Simulation summary

We ran ωB97X-D3(BJ) on gaseous Cu(PH3)⁻ (singlet, in loosely held pieces, anion of: (phosphine)copper) and found that its Cu-P distance is 4.147 Å.
When the reaction cyclo[C(CHCH2)CHCHCHCH]* + O* → cyclo[C(CHCH)CHCHCHCH]* + OH* on Ru(10-11) is calculated with harmonic transition-state theory on r2SCAN+rVV10//rev-vdW-DF2 (remark: the same calculation in rev-vdW-DF2 missed its lab check on barriers), the log10 of the forward rate constant in s⁻¹ (200 °C, per site at unit coverages) is 0.2, the log10 of the forward rate constant in s⁻¹ (300 °C, per site at unit coverages) is 2.5, the log10 of the forward rate constant in s⁻¹ (400 °C, per site at unit coverages) is 4.1 and the log10 of the backward rate constant in s⁻¹ (300 °C, per site at unit coverages) is 4.2.
We ran optB88-vdW//rev-vdW-DF2 on the step NH<sub>3</sub>* + O* → NH<sub>2</sub>* + OH* on the Al-terminated γ-TiAl(110) surface (remark: the same calculation in rev-vdW-DF2 missed its lab check; the surface itself rearranges; a lower minimum lies just before the saddle) and found that its activation barrier from the separately adsorbed reactants is 1.19 eV.
When the post-reaction complex of the ligand exchange MoO<sub>2</sub>F<sub>2</sub> + AlH(CH<sub>3</sub>)<sub>2</sub> → MoH(O)<sub>2</sub>F + Al(CH<sub>3</sub>)<sub>2</sub>F in the gas phase (singlet) is calculated with r2SCAN-D4//ωB97X-D3(BJ) (remark: not checked against measurements), the enthalpy at 298 K relative to the separated reactants is -174.9 kJ/mol.
We ran RPBE//rev-vdW-DF2 on CHCHCHCHCCHC adsorbed on Ni(111) (remark: the same calculation in rev-vdW-DF2 missed its lab check) and found that its formation energy (against CH4(g) and H2(g)) is 10.25 eV.
We ran RPBE//r2SCAN+rVV10 on the reaction Hf* + 4 F* + 2 HBr(g) → Hf vacancy + HfF2Br2(g) + 2 HF(g) at a top Hf atom (originally bonded to already come out onto the surface, 6.3 Å from its site, and has 6 F) on fluorinated m-HfO<sub>2</sub>(-111), F areal density 18.3 × 10¹⁴ cm⁻² (in a rebuilt form of the surface, 1.31 nm² cell) (remark: r2SCAN+rVV10 missed its lab check on which materials etch; the surface has many rebuilt forms, and lower ones may exist; the surface is metastable, as it has a lower form) and found that its overall reaction energy per atom removed is 1.49 eV.
We ran DD-r2SCAN on the Ti<sub>i</sub> defect in beta-trisilicon tetranitride (in its lowest form at each charge) (remark: the supercell may bias an open shell's anisotropy; not checked against measurements) and found that its lowest principal value of the elastic dipole (positive if it expands the crystal) (charge +2, Fermi level at the valence band top) is 0.9 eV, its middle principal value of the elastic dipole (positive if it expands the crystal) (charge +2, Fermi level at the valence band top) is 6.6 eV and its highest principal value of the elastic dipole (positive if it expands the crystal) (charge +2, Fermi level at the valence band top) is 6.6 eV.
When the isolated neutral B–N diatomic system (lowest electronic state found, relative to the separate atoms) is calculated with scalar-relativistic LDA (remark: not checked against measurements), the interaction energy (0.25 Å apart) is 562.0 eV, the interaction energy (0.3 Å apart) is 373.3 eV, the interaction energy (0.35 Å apart) is 259.5 eV, the interaction energy (0.4 Å apart) is 188.0 eV, the interaction energy (0.45 Å apart) is 140.9 eV and the interaction energy (0.5 Å apart) is 108.4 eV.